DFT results

| crystal | symmetry | theory | result |
|---|---|---|---|
| KAg2FeV2O8 | P-3, trigonal | r²SCAN+U | E_above_hull 0.0 meV per atom; theoretical density 4.75 g cm⁻³ |
| Ba2IrO4 | P4/mmm, tetragonal | r2SCAN meta-GGA | E_above_hull 20 meV per atom; cohesive energy per atom 5.34 eV/atom; theoretical density 6.57 g cm⁻³; heat of formation with spin-orbit effects included -2.126 eV/atom |
| NiMnTeO6 | P42nm | r²SCAN+U | E_above_hull 0.0 meV per atom; theoretical density 6.05 g cm⁻³; heat of formation with spin-orbit effects included -1.433 eV/atom |
| Ba2CaGa2P4 | C2/m | r²SCAN+rVV10 | E_above_hull 0.0 meV per atom; cohesive energy per atom 4.05 eV/atom; theoretical density 4.31 g cm⁻³ |